DFT results

- cubic ZnTe (zinc telluride) (F-43m, #216), tensile loading in the [100] direction, uniaxial stress state: DFT-r2SCAN (remark: past the first instability in r2SCAN) shortest interatomic distance d(Zn–Te) at the highest stress for pairs that were neighbours before straining 2.96 Å, max. Zn-Te interatomic distance at max. stress (zero-strain neighbor list) 2.96 Å